Simulation summary

According to HSE06 on r2SCAN geometries, the extrinsic (extra-plane) stacking fault on (0001) in AsIn (P63mc, hexagonal) has a change in electron potential energy across the fault in the direction of the cation face of -0.038 eV.

At the r2SCAN+rVV10 level, Ta(NMe2)5 adsorbed on bare bixbyite In2O3(111) (coverage 0.56 per nm², intact) (remark: partly dissociated, with a bond stretched by over 18%) shows a shortest N(adsorbate)-In(surface) bond length of 2.22 Å, a shortest Ta(adsorbate)-O(surface) bond length of 2.02 Å, a largest Ta-N bond length change, adsorbed minus free molecule of 0.474 Å and a largest C-N bond length change, adsorbed minus free molecule of 0.025 Å.

At the PBE0-D3(BJ) level, the gas-phase reaction Ag(hfac)(PEt3) → Ag(hfac) + PEt3 (hfac: hexafluoroacetylacetonato) (remark: not checked against measurements) shows a bond dissociation enthalpy, ΔH_298 of 190.0 kJ mol⁻¹ and a reaction entropy at a temperature of 298 K and a pressure of 1 bar of 166 J/(mol K).

According to r2SCAN+rVV10, the etch step (*O)3SiCl + HCl(g) → (*O)2SiCl2 + *OH (HCl breaking the Si-O back bond) on amorphous SiO2 with 4.1 OH per nm² (at the Si that starts bonded to O at 1.61, O at 1.62, O at 1.64 and Cl at 2.04 Å, whose 1.64 Å bond breaks, 1.45 nm² cell) (remark: one patch of a glass that a learned potential made; one site of one small amorphous model; the reference surface relaxed to a lower form; the surface is metastable, as it has a lower form) has a Si-Cl distance at the transition state (a bond that the reaction forms) of 2.57 Å, a O-H distance at the transition state (a bond that the reaction forms) of 1.04 Å, a scissile Cl–H bond length in the transition structure of 1.81 Å and a scissile Si–O bond length in the transition structure of 1.81 Å.

According to HISS, amorphous indium gallium zinc oxide (In:Ga:Zn = 4:2:3 in atomic ratio) with interstitial hydrogen (168-atom sample no. 3, Fermi level at the conduction band minimum, against ½H2) (remark: a learned potential made the glass; not checked against measurements) has a minimum formation energy among the sites for charge +1 of -1.03 eV and a formation energy at the energetically preferred site for net charge -1, taking only the hydride form for the -1 state of -0.54 eV.

According to r2SCAN ΔSCF on r2SCAN+rVV10 geometries, a surface Al atom (bonded to 6 Ni and 3 Al, and to Cl of the adsorbate; 0.1 Å above the adsorbate-free surface's top heavy atom; one of 4 alike) beside intact adsorbed SnCl4 on clean NiAl(110) surface (coverage 1.08 per nm²) (remark: its lab check passed, but had no case like this; partly dissociated, with a bond stretched by over 18%; at best metastable, as a reacted form is lower) has an E_B(Al 2p3/2) − E_B(substrate Al 2p3/2) of 0.33 eV, an initial-state term of ΔE_B(Al 2p3/2) relative to the substrate line of 0.41 eV and a screening component of the substrate-referenced aluminum 2p3/2 binding-energy shift of -0.08 eV.

According to ωB97M-V/SMD//B3LYP-D4, the first transition state in the aqueous cleavage of the Si-O bond of Si(OSiH3)(OH)2-OSiH3 (a cluster model of SiO2) by NH2OH (by its O) (3 further explicit waters, etchant at 1 mol/L, associative path; at this point: Si-O forms) has a Si-O Wiberg bond order (bond to the leaving group) of 0.68, a central Si atomic charge (IAO) of 1.89 e, a leaving O atom charge (IAO) of -1.02 e and a bond order (Wiberg) of the nascent Si–O bond of 0.19.

At the HSE06 hybrid DFT level, wurtzite Al0.75Sc0.25N with Hf on 8.33% of the cation sites and C on 8.33% of the anion sites (stress-free, one quasi-random Al32Sc12Hf4C4N44 cell, single domain) (remark: not checked against measurements) shows a C11 of 312 GPa, a C12 of 156 GPa, a C13 of 130 GPa, a C33 of 225 GPa and a C44 of 110 GPa.